At the SevenNet-l3i5 (machine-learned potential) level, GaAl3S6 (gallium aluminum sulfide) in No. 148 (remark: without LO-TO splitting) shows a top optical phonon of 418 cm-1.